DFT results

Task: estimate the r²SCAN result for a CsCl-type NiAl bicrystal with Mg-for-Ni substitution at its Σ5 (310)[001] symmetric tilt boundary (3.86 solutes per nm² of boundary) (remark: the solute changed the boundary's structure).
Answer: closest Mg-Ni approach 2.41 angstrom, closest Mg-Al approach 2.83 angstrom, smallest distance between two Mg atoms 2.86 angstrom and solute-induced expansion normal to the boundary (relative to the clean boundary) 0.31 angstrom